With transition-state theory on optB88-vdW//r2SCAN+rVV10, we obtain for bis(ethylcyclopentadienyl)ruthenium adsorbed on a full inhibitor layer of (dimethylamino)trimethylsilane (bound by SiMe3(NMe2) + H* → SiC3H9* + C2H7N; 2.7 per nm²), less one molecule per cell, on model native oxide of W: a-WO3, 4.1 OH nm⁻² (1.46 nm² cell, gas at 10 Pa) (remark: not checked against measurements; one patch of a glass that a learned potential made; with estimated vibrations) a log10 of the equilibrium fractional coverage of the molecular (non-dissociated) precursor state at 250 °C, ignoring its reactions of -3.8.

Calculations on (ethylcyclopentadienyl)(pyrrolyl)ruthenium adsorbed on pristine Ru(0001) (1.01 nm² cell, gas at 10 Pa) with transition-state theory on rev-vdW-DF2//r2SCAN+rVV10 (remark: this method missed its lab check on desorption; crowded by its periodic images; the adsorbed molecule has a nearly broken bond) yield a log10 of the equilibrium fractional coverage of the molecular (non-dissociated) precursor state at 250 °C, ignoring its reactions of 0.0.

Calculations on dichlorobis(cyclopentadienyl)hafnium adsorbed on non-crystalline HfO2 with 6.7 surface OH groups per square nanometer (1.19 nm² cell, gas at 10 Pa) with transition-state theory on HSE06-D3(BJ)//r2SCAN+rVV10 (remark: not checked against measurements; one patch of a glass that a learned potential made) yield a log10 of the equilibrium fractional coverage of the molecular (non-dissociated) precursor state at 250 °C, ignoring its reactions of 0.0.

Calculations on (ethylcyclopentadienyl)(pyrrolyl)ruthenium adsorbed on amorphous MoO3 slab with a surface OH density of 4.1 per nm², modeling the native oxide on molybdenum (1.46 nm² cell, gas at 10 Pa) with transition-state theory on HSE06-D3(BJ)//r2SCAN+rVV10 (remark: not checked against measurements; one patch of a glass that a learned potential made) yield a log10 of the equilibrium fractional coverage of the molecular (non-dissociated) precursor state at 250 °C, ignoring its reactions of -2.1.